DFT results

β-Ga2O3 (C2/m) with V on 4.17% of the Ga sites (1.6×10²¹ cm⁻³), periodic array of neutral dopants, site beside 6 O, at the undoped r2SCAN lattice, site symmetry m, no spin-orbit coupling
functional: HSE06 on r²SCAN geometries
remark: not checked against measurements
Ω_cell × rms electron–dopant matrix element M_kk′ for k and k′ 0.67 Å⁻¹ apart at 1.21 eV from the band edge: 55 eV Å³

In-doped wurtzite CdSe (P6₃mc) with In on 2.78% of the Cd sites (4.9×10²⁰ cm⁻³), periodically arranged neutral impurities, cell dimensions from r2SCAN+rVV10 for the undoped crystal, no spin-orbit interaction
functional: DFT (r2SCAN)
remark: not checked against measurements
Ω_cell × rms electron–dopant matrix element M_kk′ for k and k′ 0.45 Å⁻¹ apart at 0.98 eV from the band edge: 220 eV Å³

Zn-site-doped InGaZnO4 (R3m, Zr/(Zr + Zn) = 4 at.%, N_Zr = 4.9×10²⁰ cm⁻³), crystal with separate Ga and Zn layers, neutral dopants in a periodic supercell, undoped r2SCAN lattice parameters, without SOC
functional: LAK on r²SCAN geometries
remark: not checked against measurements
Ω_cell × rms electron–dopant matrix element M_kk′ for k and k′ 0.50 Å⁻¹ apart at 0.80 eV from the band edge: 56 eV Å³

InSb (F-43m) with Ga on 3.12% of the In sites (4.5×10²⁰ cm⁻³), periodic array of neutral dopants, at the undoped r2SCAN+rVV10 lattice, no spin-orbit coupling
functional: HSE06 on r²SCAN geometries
remark: not checked against measurements
Ω_cell × rms electron–dopant matrix element M_kk′ for k and k′ 0.83 Å⁻¹ apart at 0.74 eV from the band edge: 83 eV Å³

Si3Ge (P-4m2) with C on 1.04% of the Si sites (3.8×10²⁰ cm⁻³), ordered alloy, periodic array of neutral dopants, site beside 4 Si, at the undoped r2SCAN lattice, site symmetry -42m, no spin-orbit coupling
functional: LAK on r²SCAN geometries
remark: not checked against measurements; another form is close in energy, and other methods may prefer it
Ω_cell × rms electron–dopant matrix element M_kk′ for k and k′ 0.57 Å⁻¹ apart at 0.21 eV from the band edge: 63 eV Å³

Zn-site-doped InGaZnO4 (R3m, Sr/(Sr + Zn) = 6.25 at.%, N_Sr = 7.7×10²⁰ cm⁻³), Ga and Zn on separate crystal planes, periodically arranged neutral dopants, cell fixed to the undoped r2SCAN one, site point group m, spin-orbit interaction omitted
functional: DFT (r2SCAN)
remark: not checked against measurements
Ω_cell × rms electron–dopant matrix element M_kk′ for k and k′ 0.60 Å⁻¹ apart at 1.09 eV from the band edge: 25 eV Å³

InP (F-43m) with a substitutional nitrogen concentration of 1.2×10²¹ cm⁻³ (6.25% of the phosphorus sublattice), periodically arranged neutral impurities, cell dimensions from r2SCAN+rVV10 for the undoped crystal, no spin-orbit interaction
functional: TASK on r²SCAN geometries
remark: not checked against measurements
Ω_cell × rms electron–dopant matrix element M_kk′ for k and k′ 1.07 Å⁻¹ apart at 0.81 eV from the band edge: 140 eV Å³

antimony-doped anatase TiO2 (I41/amd), 6.25% Ti-site substitution, 1.8×10²¹ cm⁻³, periodically repeated neutral dopants, lattice constants fixed at the undoped r2SCAN values, no SOC
functional: HSE06 on r²SCAN geometries
remark: not checked against measurements
Ω_cell × rms electron–dopant matrix element M_kk′ for k and k′ 0.66 Å⁻¹ apart at 0.12 eV from the band edge: 52 eV Å³

Si3Ge (P-4m2) with As on 1.04% of the Si sites (3.8×10²⁰ cm⁻³), ordered alloy, periodic array of neutral dopants, site beside 2 Si and 2 Ge, at the undoped r2SCAN lattice, site symmetry mm2, no spin-orbit coupling
functional: DFT (r2SCAN)
remark: not checked against measurements; another form is close in energy, and other methods may prefer it
Ω_cell × rms electron–dopant matrix element M_kk′ for k and k′ 0.57 Å⁻¹ apart at 0.21 eV from the band edge: 18 eV Å³

Si3Ge (P-4m2) with a substitutional Sn concentration of 1.9×10²⁰/cm³ (0.521% of Si lattice sites), ordered alloy, neutral dopants (periodic supercell), site neighbored by 2 Si and 2 Ge, pristine r2SCAN lattice, site symmetry mm2, spin-orbit coupling excluded
functional: TASK on r²SCAN geometries
remark: not checked against measurements; another form is close in energy, and other methods may prefer it
Ω_cell × rms electron–dopant matrix element M_kk′ for k and k′ 0.40 Å⁻¹ apart at 0.20 eV from the band edge: 16 eV Å³

AlP (space group F-43m) doped with 3.8×10²⁰ cm⁻³ Te occupying 1.56% of the P sublattice, periodically repeated neutral dopants, lattice constants fixed at the undoped r2SCAN values, no SOC
functional: TASK on r²SCAN geometries
remark: not checked against measurements
Ω_cell × rms electron–dopant matrix element M_kk′ for k and k′ 1.15 Å⁻¹ apart at 0.00 eV from the band edge: 130 eV Å³

selenium-doped cubic BN (space group F-43m), 6.25% N-site substitution, 5.3×10²¹ cm⁻³, periodically repeated neutral dopants, lattice constants fixed at the undoped r2SCAN values, no SOC
functional: TASK on r²SCAN geometries
remark: not checked against measurements
Ω_cell × rms electron–dopant matrix element M_kk′ for k and k′ 1.74 Å⁻¹ apart at 0.00 eV from the band edge: 52 eV Å³